First-principles data

A Ti substitutional on Al (TiAl) in beta1-Cu3Al (Fm-3m) (1 in 8) was studied in MS-B86bl, where its near-Fermi-level density of states (DOS, window half-width ≈ 0.4 eV) equals 0.371 states/eV per atom.
Hf2Ti2CrN4 (Cm) was studied in DFT-PBEsol, where its near-Fermi-level density of states (DOS, window half-width ≈ 0.4 eV) equals 0.378 states/eV per atom, its spin polarization near the Fermi level equals -12.31 %, its largest single-site spin moment (m_max) equals 0.506 Bohr magnetons and its ΔH_mix relative to Ti4CrN4 (I4/m) and Hf4CrN4 (I4/m) equals 32.74 meV/atom.
A P substitutional on N (PN) (site 3 of 5) in Al1 As3 Ga7 N5 (P1) (1 in 10) was studied in GAM, where its near-Fermi-level density of states (DOS, window half-width ≈ 0.4 eV) equals 0.075 states/eV per atom.
Within DFT (r2SCAN), a Ru substitutional on Nb (RuNb) in NbCo2 intermetallic (Fd-3m) (1 in 8) (remark: doubtful: the cells may be in different spin or electronic states, so their differences needn't come from the stated change) is found to have a near-Fermi-level density of states (DOS, window half-width ≈ 0.4 eV) of 1.087 states/eV per atom and a net spin magnetic moment per cell of 28.67 Bohr magnetons.
Within DFT (LDA), Cd substituting for Sn in Ti5Sn3 (P63/mcm) (1 in 12) is found to have a near-Fermi-level density of states (DOS, window half-width ≈ 0.4 eV) of 0.985 states/eV per atom.
A neutral Pd antisite on the Fe site (PdFe) in FePt6Pd intermetallic (P4/mmm) (32-atom cell) was studied in BEEF-vdW, where its near-Fermi-level density of states (DOS, window half-width ≈ 0.4 eV) equals 1.163 states/eV per atom, its spin polarization near the Fermi level equals -9.41 %, its net spin magnetic moment per cell equals 16.02 Bohr magnetons and its largest single-site spin moment (m_max) equals 3.238 Bohr magnetons.
Within hybrid DFT (HSE06), Ir substituting for Ru in SrRu2P2 (I4/mmm) (1 in 10) is found to have a near-Fermi-level density of states (DOS, window half-width ≈ 0.4 eV) of 0.229 states/eV per atom.
Zr substituting for Sc (11-fold site) in Sc4Pt2Zn (R-3m) (1 in 16) was studied in DFT-PBEsol, where its near-Fermi-level density of states (DOS, window half-width ≈ 0.4 eV) equals 0.762 states/eV per atom.
Within r2SCAN+SOC, Zr2Sn intermetallic (Pnma) is found to have a near-Fermi-level density of states (DOS, window half-width ≈ 0.4 eV) of 0.806 states/eV per atom.
An Au substitutional on Co (AuCo) in HfCo2Al5 intermetallic (I4/mmm) (1 in 8) was studied in DFT-PBEsol, where its near-Fermi-level density of states (DOS, window half-width ≈ 0.4 eV) equals 0.421 states/eV per atom.
Within DFT-PBEsol, ScMo2Al4 intermetallic (I4/mmm) is found to have a near-Fermi-level density of states (DOS, window half-width ≈ 0.4 eV) of 0.492 states/eV per atom.
A neutral C vacancy in Si3CGe2 (Imm2) (30-atom cell) was studied in DFT (r2SCAN), where its near-Fermi-level density of states (DOS, window half-width ≈ 0.4 eV) equals 0.131 states/eV per atom.